Computed values

Mg4Rh7As6 (Im-3m) / DFT-r2SCAN / theoretical electronic band gap: 0.0 eV